DFT results

FeHo₃B₇ [Cmcm, #63]
functional: r²SCAN
Bader volume averaged over Ho sites: 14.2 Å³
Bader volume averaged over Fe sites: 10.1 Å³
Bader volume averaged over B sites: 10.0 Å³

Na₄GeS₄ [P4̄2₁c, #114]
functional: r²SCAN
ab-plane effective electron mass: 0.78 m_0
conduction-band effective mass along c: 0.85 m_0

Ir₆Mg₅Si [Immm, #71]
functional: r²SCAN
formation energy from the elements: -0.47 eV atom⁻¹

SnNi₁₄V [P4/mmm, #123]
functional: r²SCAN
intraband plasma frequency: 2.92 eV
rms band velocity at the Fermi level: 1.82 ×10⁵ m/s
ρ0 × λ: 13.8 ×10⁻¹⁶ Ω m²
minimum plasma frequency: 2.49 eV
maximum plasma energy ħω_p: 3.11 eV
figure of merit ρλ along the optimal transport axis: 12.3 ×10⁻¹⁶ Ω m²

ZnK₃F₆ [P1̄, #2]
functional: r²SCAN
minimum Zn–F interatomic distance: 1.85 Å
minimum K–F interatomic distance: 2.52 Å

InLa₂LiS₅ [Cmc2₁, #36]
functional: r²SCAN
formation energy from the elements: -1.87 eV atom⁻¹

PdAu6Zn5 [Cmmm]
functional: r²SCAN
ε2 at 0.5 eV excluding the intraband (Drude) term: 116
ε2 at 0.75 eV excluding the intraband (Drude) term: 63
ε2 at 1 eV excluding the intraband (Drude) term: 25
ε2 at 1.25 eV excluding the intraband (Drude) term: 12
ε2 at 1.5 eV excluding the intraband (Drude) term: 8.3
ε2 at 2 eV excluding the intraband (Drude) term: 8.7

La4YTe5 [I4/m]
functional: r2SCAN+rVV10
ratio of absorption cross-section to particle volume for a small sphere suspended in water at wavelengths of 400 to 700 nm: 20 μm²/μm³
ratio of absorption cross-section to particle volume for a small sphere suspended in water at wavelengths of 700 to 1350 nm: 23 μm²/μm³

Al₂V₅C₃ [R3̄m, #166]
functional: r²SCAN
reflectivity at 450 nm: 49 %
reflectivity at 550 nm: 45 %
reflectivity at 633 nm: 47 %
reflectivity at 650 nm: 47 %

InTiHf₂ [P4/mmm, #123]
functional: r²SCAN
PDOS(EF) of hafnium 5d orbitals per eV per atom of Hf: 0.39
PDOS(EF) of titanium 3d orbitals per eV per atom of Ti: 0.42
PDOS(EF) of indium 5s orbitals per eV per atom of In: 0.014
PDOS(EF) of indium 5p orbitals per eV per atom of In: 0.092

Rb4InBr5 [I4]
functional: r2SCAN with spin–orbit coupling
r2SCAN gap with SOC: 3.45 eV

Y₃La₄SrSe₈ [R3̄m, #166]
functional: r2SCAN+rVV10
remark: metallic, and in good metals electrons carry most of the heat
Pugh's ductility index (B/G): 2.02
longitudinal wave velocity: 4.55 km/s
shear wave velocity: 2.48 km/s
average elastic wave velocity vm: 2.77 km/s
characteristic Debye temperature Θ: 277 K
amorphous limit of the lattice thermal conductivity: 0.60 W/m·K